First-principles data

r2SCAN+U gives CuO [P-1, triclinic] an energy gain of the FM state over the most stable alternative spin configuration of -66 meV per magnetic atom.

r2SCAN+U predicts that BaCuO2 [Cmcm, orthorhombic] has an energy gain of the FM state over the most stable alternative spin configuration of -164 meV per magnetic atom.

r²SCAN predicts that UNiC2 [P4/nmm, tetragonal] has an energy gain of the FM state over the most stable alternative spin configuration of 10 meV per magnetic atom.

r²SCAN predicts that RuVO4 [Pc] has an energy gain of the FM state over the most stable alternative spin configuration of -12 meV per magnetic atom.